{"formula": "Ni4NbV3", "sg": "No. 139", "xc": "GGA-PBEsol", "lowest optical phonon at the zone centre (negative if imaginary) [cm⁻¹]": 85.68}
{"formula": "V6PtSi", "sg": "No. 200", "xc": "DFT-LDA", "lowest optical phonon at the zone centre (negative if imaginary) [cm⁻¹]": 153.7}